Mg$_{4}$Ga$_{2}$N [I4$_{1}$/amd, No. 141] by GGA-PBEsol → lowest optical phonon frequency at Γ (imaginary shown as negative) 82.44 1/cm
ScCuIn [P-62m], (10-10) surface, 19.0 Å film by HSE → calculated band gap 0.00 eV
Pt$_{2}$Au [P$\bar{3}$m1, No. 164] by r²SCAN → DOS within ~0.2 eV of E$_{F}$ 1.112 states/eV per atom, mean Fermi speed 4.370 10⁵ m/s
IrSF [P3m1, No. 156], nanosheet, 4-layer-thick film by MS2 (remark: doubtful) → VBM depth below vacuum 3.97 eV
gamma2-Mn$_{5}$Al$_{8}$ [R3m, No. 160], W-for-Mn substitution (W$_{\mathrm{Mn}}$) (next to 7 Al and 5 Mn), substitution level 1/10 by MS-B86bl (remark: doubtful: it includes the strain energy of another functional's geometry) → substitutional energy 0.39 eV
CaMgV$_{4}$O$_{10}$ [Amm2, No. 38] by r2SCAN+D3(BJ) → volume 13.3 A^3/atom
FeZn2 [Cmcm], (110) surface, 10.2 Å film by HSE → DOS within ~0.2 eV of E$_{F}$ 0.331 states/eV per atom, largest local spin magnetic moment μ$_{spin}$ 3.069 μB
C$_{3}$N$_{2}$H$_{4}$I [C2/m, No. 12] by r2SCAN+D4 → calculated band gap 3.03 eV
HfZr$_{4}$CN$_{4}$(010) surface [Imm2, No. 44], film thickness 9.1 Å by HSE03 (remark: doubtful: it includes the strain energy of another functional's geometry) → specific surface energy 1.56 J/m^2
Ba$_{2}$AgO$_{4}$ [Fmmm, No. 69] by r²SCAN → a 5.883 Å, unit cell dimension b 5.887 Å, length of lattice vector c 13.05 Å, mass density 6.560 g cm⁻³, avg. NN distance r$_{NN}$ 2.222 Å, mean nearest-neighbour (NN) distance of silver for a coordination number of 6 2.070 Å
CaAu$_{4}$Ag$_{2}$ [I4/mmm, No. 139], neutral Au vacancy (V$_{\mathrm{Au}}$), 28-atom simulation cell, with respect to the elemental phases by PET-MAD-S 1.6 (machine-learned potential) → defect formation enthalpy ΔH$_{f}$ 0.85 eV
ZrTiAs2 [P63mc], (11-20) surface, 3.7 Å film by HSE → calculated band gap 0.00 eV
TaIr$_{8}$(100) surface [I4/mmm, No. 139], film thickness 8.2 Å by r²SCAN → vacuum work function 4.79 eV
LaAu$_{4}$AgGa$_{2}$ [R$\bar{3}$m, No. 166], Cd-for-Ag substitution (Cd$_{\mathrm{Ag}}$), substitution level 1/4 by GGA-PBEsol → DOS within ~0.4 eV of E$_{F}$ 0.361 states/eV per atom
HfIrRhNi [Pmmm, No. 47], neutral Ni-on-Ir antisite defect (Ni$_{\mathrm{Ir}}$), 32-atom simulation cell, with respect to the elemental phases by GGA-PBEsol → defect formation enthalpy ΔH$_{f}$ 0.28 eV
Ti$_{3}$MoCo$_{2}$Si$_{3}$(010) surface [Amm2, No. 38], film thickness 10.7 Å by GGA-PBEsol → DOS within ~0.2 eV of E$_{F}$ 0.822 states/eV per atom